Task: estimate the PW91 result for Cu2GaBi intermetallic in No. 187 (remark: doubtful: it includes the strain energy of another functional's geometry).
Answer: ΔHf 0.1 eV atom⁻¹

Task: estimate the r2SCAN result for the (110) surface of TaC in F-43m (6.8 Å film).
Answer: surface energy 2.3 J/m²
Measurements on TaC (phase not stated) find a mean surface energy of 1.29 J/m² (1373 K).

Task: estimate the PBE result for a (010) slab of iridium tungsten oxide IrWO5 in No. 38 (t_film = 5.9 Å).
Answer: density of states N(E) averaged over approximately EF ± 0.2 eV 0.405 states/eV per atom

Task: estimate the r2SCAN result for the (100) surface of Ca4Bi2O in I4/mmm (7.0 Å film).
Answer: electron work function 3.6 eV

Task: estimate the PET-OMat-S (machine-learned potential) result for Nb2WCN2 in Amm2.
Answer: bulk modulus B0 332 GPa

Task: estimate the r2SCAN result for Zn on the B site (next to 3 N) in orthorhombic AsB₄N₃ in Pmm2 (site fraction 1/16).
Answer: a-axis lattice constant 2.769 angstrom, unit-cell edge length b 5.687 angstrom, unit-cell parameter c 4.020 angstrom, mean distance between the dopant and its 3 nearest neighbours 1.912 angstrom and atomic volume change ΔΩ/Ω0 3.587 %

Task: estimate the PBEsol result for a 2D form of r-BN (2 layers thick) (remark: doubtful).
Answer: me* 0.50 m_e

Task: estimate the PBE result for the tantalum niobium oxide TaNbO5 in No. 8.
Answer: theoretical density 4.580 g/cc, mean NN distance 1.874 angstrom, unit-cell edge length b 6.742 angstrom, conventional-cell β 130.8 deg, Ta–neighbour distance averaged over the 5 closest atoms 1.944 angstrom and Nb–neighbour distance averaged over the 5 closest atoms 1.940 angstrom

Q: What does mBJ give for Va_Zn^× (site 2 of 5) in ordered ZnS0.6Se0.2Te0.2 in No. 44 (30-site supercell) (remark: doubtful)?
A: The theoretical widest DOS gap near the Fermi level EF is 1.064 eV.

Task: estimate the PBEsol result for the ordered Zr0.5Ti0.5O2 (100) surface in No. 119 (t_film = 7.8 Å).
Answer: ionization energy 6.9 eV

Q: What does vdW-DF give for MnCo3 intermetallic in No. 47 (remark: doubtful: it includes the strain energy of another functional's geometry)?
A: The ΔHf is 0.1 eV atom⁻¹.

Q: What does PBE give for ordered CdS0.6Se0.4 in No. 160?
A: The a-axis lattice constant is 4.269 angstrom, the unit-cell parameter c is 52.35 angstrom, the theoretical density is 4.921 g/cc, the mean NN distance is 2.590 angstrom and the shortest nearest-neighbor distance is 2.566 angstrom.